HSE06 on r²SCAN+rVV10 geometries gives N in place of O at the 180° domain wall on (010) in polar orthorhombic (Pca21) ZrO2 (with the tetragonal pattern kept and the polar layers in register, charge -1, defect at (0.25, 0.75, 0.25) of the non-polar parent's cell, 3-fold O site, one defect per 54 Å² of wall, wall moving with oxygen staying in its cation tetrahedron) (remark: not checked against measurements; the wall slides freely from some places; uncorrected for its images' field, which can attract the wall) an E_a for domain-wall motion past the defect (overall, easy direction) of 0.434 eV and an overall barrier to wall passage through the defect, higher-barrier direction of 0.444 eV.
LDA on r²SCAN+rVV10 geometries predicts that an Al_Zr + V_O complex at the (010)-plane 180° domain wall in Pca2₁ orthorhombic ZrO2 (no sign change of the tetragonal X_2⁻ mode, polar layers in register, net charge +1, defect at fractional positions (0, 0, 0) and (0.25, -0.25, -0.25) of the nonpolar parent, O site with CN = 3, wall area 54 Å² per defect, wall migration by the shift-inside path (O stays in its cation tetrahedron)) (remark: not checked against measurements; the wall slides freely from some places; uncorrected for its images' field, which can attract the wall) has an E_a for domain-wall motion past the defect (overall, easy direction) of 0.394 eV and an overall barrier to wall passage through the defect, higher-barrier direction of 0.441 eV.
LDA on r²SCAN+rVV10 geometries predicts that Sr in place of Hf at the head-to-tail 90° domain wall on (011) in polar orthorhombic (Pca21) HfO2 (a twin that exchanges b and c, by the operation (a,c,b), charge -2, defect at (0, 0, 0) of the non-polar parent's cell, one defect per 74 Å² of wall, wall moving with oxygen staying in its cation tetrahedron) (remark: not checked against measurements; the periodic cell distorts the wall's potential step; the wall slides freely from some places; uncorrected for its images' field, which can attract the wall) has an E_a for domain-wall motion past the defect (overall, easy direction) of 0.454 eV and an overall barrier to wall passage through the defect, higher-barrier direction of 0.638 eV.
PBEsol on r²SCAN+rVV10 geometries predicts that V_O point defect at the 180° DW on (010) in o-HfO2 (Pca2_1) (with the tetragonal pattern kept and the polar layers in register, at -2% biaxial strain across the polar axis, charge +2, defect at (0.25, 0.75, 0.25) of the non-polar parent's cell, 3-fold O site, one defect per 52 Å² of wall, wall moving with oxygen staying in its cation tetrahedron) (remark: not checked against measurements; the periodic cell distorts the wall's potential step; the wall slides freely from some places; uncorrected for its images' field, which can attract the wall) has an E_a for domain-wall motion past the defect (overall, easy direction) of 0.858 eV and an overall barrier to wall passage through the defect, higher-barrier direction of 0.910 eV.
r²SCAN on r²SCAN+rVV10 geometries gives Mn in place of Ti paired with a vacancy of O at the head-to-tail 90° domain wall on (101) in tetragonal PbTiO3 (charge 0, defect at (0.5, 0.5, 0.5) and (0.5, 0.5, 0) of the non-polar parent's cell, one defect per 89 Å² of wall) (remark: not checked against measurements; a lower bound) an E_a for domain-wall motion past the defect (overall, easy direction) of 0.375 eV, an overall barrier to wall passage through the defect, higher-barrier direction of 0.408 eV and a total barrier to moving the same area of domain wall with no defect present of 0.047 eV.